formula & space group & method & result \\
\hline
ErAl3 & Pm-3m & r²SCAN & imaginary part of the interband dielectric function at 3 eV 22; imaginary part of the interband dielectric function at 5 eV 8.0 \\
orthorhombic CaZn₃Ga₂ & Immm & r²SCAN & imaginary part of the interband dielectric function at 0.5 eV 67; imaginary part of the interband dielectric function at 0.75 eV 47; imaginary part of the interband dielectric function at 1 eV 39; imaginary part of the interband dielectric function at 1.25 eV 33; imaginary part of the interband dielectric function at 1.5 eV 32; imaginary part of the interband dielectric function at 2 eV 33 \\
monoclinic Ba₂MgIn₂ & C2/m & r²SCAN & imaginary part of the interband dielectric function at 0.5 eV 41; imaginary part of the interband dielectric function at 0.75 eV 30; imaginary part of the interband dielectric function at 1 eV 23; imaginary part of the interband dielectric function at 1.25 eV 18; imaginary part of the interband dielectric function at 1.5 eV 18; imaginary part of the interband dielectric function at 2 eV 17 \\
tetragonal TiNbCu & P4/nmm & r²SCAN & imaginary part of the interband dielectric function at 0.5 eV 40; imaginary part of the interband dielectric function at 0.75 eV 39; imaginary part of the interband dielectric function at 1 eV 30; imaginary part of the interband dielectric function at 1.25 eV 46; imaginary part of the interband dielectric function at 1.5 eV 37; imaginary part of the interband dielectric function at 2 eV 26 \\
hexagonal Hf₅Ge₃P & P6₃/mcm & r²SCAN & imaginary part of the interband dielectric function at 0.5 eV 41; imaginary part of the interband dielectric function at 0.75 eV 29; imaginary part of the interband dielectric function at 1 eV 30; imaginary part of the interband dielectric function at 1.25 eV 26; imaginary part of the interband dielectric function at 1.5 eV 23; imaginary part of the interband dielectric function at 2 eV 20 \\
hexagonal Hf₃RhPd₂Al₃ & P6̄2m & r²SCAN & imaginary part of the interband dielectric function at 0.5 eV 23; imaginary part of the interband dielectric function at 0.75 eV 43; imaginary part of the interband dielectric function at 1 eV 20; imaginary part of the interband dielectric function at 1.25 eV 18; imaginary part of the interband dielectric function at 1.5 eV 22; imaginary part of the interband dielectric function at 2 eV 30 \\
orthorhombic Zr₄RhN₂ & Cmcm & r²SCAN & imaginary part of the interband dielectric function at 0.5 eV 70; imaginary part of the interband dielectric function at 0.75 eV 54; imaginary part of the interband dielectric function at 1 eV 37; imaginary part of the interband dielectric function at 1.25 eV 28; imaginary part of the interband dielectric function at 1.5 eV 23; imaginary part of the interband dielectric function at 2 eV 14 \\
monoclinic La₂PdSi & P2₁/m & r²SCAN & imaginary part of the interband dielectric function at 3 eV 9.9; imaginary part of the interband dielectric function at 5 eV 6.8 \\
monoclinic Sr₄Cu₂Au₅ & P2/m & r²SCAN & imaginary part of the interband dielectric function at 3 eV 6.5; imaginary part of the interband dielectric function at 5 eV 4.6 \\
hexagonal Sc₄PbC₂Bi & P6̄m2 & r²SCAN & imaginary part of the interband dielectric function at 0.5 eV 8.4; imaginary part of the interband dielectric function at 0.75 eV 31; imaginary part of the interband dielectric function at 1 eV 33; imaginary part of the interband dielectric function at 1.25 eV 18; imaginary part of the interband dielectric function at 1.5 eV 12; imaginary part of the interband dielectric function at 2 eV 17 \\
orthorhombic CaPt₅Si₂ & Immm & r²SCAN & imaginary part of the interband dielectric function at 0.5 eV 30; imaginary part of the interband dielectric function at 0.75 eV 41; imaginary part of the interband dielectric function at 1 eV 36; imaginary part of the interband dielectric function at 1.25 eV 31; imaginary part of the interband dielectric function at 1.5 eV 26; imaginary part of the interband dielectric function at 2 eV 19 \\
tetragonal SrCu₄AsP₂ & P4/mmm & r²SCAN & imaginary part of the interband dielectric function at 0.5 eV 19; imaginary part of the interband dielectric function at 0.75 eV 10; imaginary part of the interband dielectric function at 1 eV 8.5; imaginary part of the interband dielectric function at 1.25 eV 7.5; imaginary part of the interband dielectric function at 1.5 eV 6.3; imaginary part of the interband dielectric function at 2 eV 8.5 \\
tetragonal MoIrZn₂ & P4mm & r²SCAN & imaginary part of the interband dielectric function at 0.5 eV 14; imaginary part of the interband dielectric function at 0.75 eV 11; imaginary part of the interband dielectric function at 1 eV 14; imaginary part of the interband dielectric function at 1.25 eV 14; imaginary part of the interband dielectric function at 1.5 eV 18; imaginary part of the interband dielectric function at 2 eV 27 \\
Au2Zn2Al & Pmmn & r²SCAN & imaginary part of the interband dielectric function at 0.5 eV 72; imaginary part of the interband dielectric function at 0.75 eV 50; imaginary part of the interband dielectric function at 1 eV 40; imaginary part of the interband dielectric function at 1.25 eV 22; imaginary part of the interband dielectric function at 1.5 eV 13; imaginary part of the interband dielectric function at 2 eV 8.6 \\
orthorhombic TaNb₃Ni₂ & Fmm2 & r²SCAN & imaginary part of the interband dielectric function at 3 eV 19; imaginary part of the interband dielectric function at 5 eV 11 \\
orthorhombic FeCo₇ & Cmmm & r²SCAN & imaginary part of the interband dielectric function at 0.5 eV 56; imaginary part of the interband dielectric function at 0.75 eV 37; imaginary part of the interband dielectric function at 1 eV 26; imaginary part of the interband dielectric function at 1.25 eV 22; imaginary part of the interband dielectric function at 1.5 eV 21; imaginary part of the interband dielectric function at 2 eV 22 \\
orthorhombic Er₆Ni₂Sn & Immm & r²SCAN & imaginary part of the interband dielectric function at 3 eV 12; imaginary part of the interband dielectric function at 5 eV 6.0 \\
orthorhombic ScMgZn₆ & Amm2 & r²SCAN & imaginary part of the interband dielectric function at 3 eV 14; imaginary part of the interband dielectric function at 5 eV 5.1 \\
cubic ScMgZn₄ & F4̄3m & r²SCAN & imaginary part of the interband dielectric function at 0.5 eV 29; imaginary part of the interband dielectric function at 0.75 eV 58; imaginary part of the interband dielectric function at 1 eV 60; imaginary part of the interband dielectric function at 1.25 eV 33; imaginary part of the interband dielectric function at 1.5 eV 43; imaginary part of the interband dielectric function at 2 eV 16 \\
tetragonal MoCr₂PtN & P4/mmm & r²SCAN & imaginary part of the interband dielectric function at 3 eV 15; imaginary part of the interband dielectric function at 5 eV 9.7 \\
hexagonal HfZrN₂ & P6₃/mmc & r²SCAN & imaginary part of the interband dielectric function at 0.5 eV 8.4; imaginary part of the interband dielectric function at 0.75 eV 24; imaginary part of the interband dielectric function at 1 eV 26; imaginary part of the interband dielectric function at 1.25 eV 28; imaginary part of the interband dielectric function at 1.5 eV 27; imaginary part of the interband dielectric function at 2 eV 33 \\
orthorhombic Zn₅GaAl₂ & Pbam & r²SCAN & imaginary part of the interband dielectric function at 3 eV 9.8; imaginary part of the interband dielectric function at 5 eV 1.4 \\
Ru5GaGe4 & P4/mmm & r²SCAN & imaginary part of the interband dielectric function at 3 eV 16; imaginary part of the interband dielectric function at 5 eV 6.9 \\
BaLaB12 & Fm-3m & r²SCAN & imaginary part of the interband dielectric function at 0.5 eV 23; imaginary part of the interband dielectric function at 0.75 eV 4.0; imaginary part of the interband dielectric function at 1 eV 1.4; imaginary part of the interband dielectric function at 1.25 eV 0.69; imaginary part of the interband dielectric function at 1.5 eV 0.44; imaginary part of the interband dielectric function at 2 eV 1.2 \\
hexagonal Sc₃Zr₃IrTe₂ & P6̄2m & r²SCAN & imaginary part of the interband dielectric function at 0.5 eV 42; imaginary part of the interband dielectric function at 0.75 eV 38; imaginary part of the interband dielectric function at 1 eV 37; imaginary part of the interband dielectric function at 1.25 eV 33; imaginary part of the interband dielectric function at 1.5 eV 30; imaginary part of the interband dielectric function at 2 eV 21 \\
triclinic AgTe₂Se₄ & P1̄ & r2SCAN+rVV10 & imaginary part of the interband dielectric function at 0.5 eV 12; imaginary part of the interband dielectric function at 0.75 eV 18; imaginary part of the interband dielectric function at 1 eV 20; imaginary part of the interband dielectric function at 1.25 eV 16; imaginary part of the interband dielectric function at 1.5 eV 18; imaginary part of the interband dielectric function at 2 eV 29 \\
rhombohedral SrCa₂Cu₉ & R3̄m & r²SCAN & imaginary part of the interband dielectric function at 3 eV 7.3; imaginary part of the interband dielectric function at 5 eV 5.1 \\
tetragonal HfPd₇As₂ & I4/mmm & r²SCAN & imaginary part of the interband dielectric function at 3 eV 11; imaginary part of the interband dielectric function at 5 eV 8.3 \\
monoclinic TiTa₂Nb₆ & C2/m & r²SCAN & imaginary part of the interband dielectric function at 0.5 eV 145; imaginary part of the interband dielectric function at 0.75 eV 60; imaginary part of the interband dielectric function at 1 eV 29; imaginary part of the interband dielectric function at 1.25 eV 19; imaginary part of the interband dielectric function at 1.5 eV 16; imaginary part of the interband dielectric function at 2 eV 14 \\
La2AgAu & Pmn21 & r²SCAN & imaginary part of the interband dielectric function at 3 eV 7.3; imaginary part of the interband dielectric function at 5 eV 5.8 \\
orthorhombic Mg₂Rh₃Sb & Cmmm & r²SCAN & imaginary part of the interband dielectric function at 3 eV 11; imaginary part of the interband dielectric function at 5 eV 7.9 \\
Pd7Cu2Au3 & Fmmm & r²SCAN & imaginary part of the interband dielectric function at 0.5 eV 71; imaginary part of the interband dielectric function at 0.75 eV 44; imaginary part of the interband dielectric function at 1 eV 34; imaginary part of the interband dielectric function at 1.25 eV 28; imaginary part of the interband dielectric function at 1.5 eV 23; imaginary part of the interband dielectric function at 2 eV 16 \\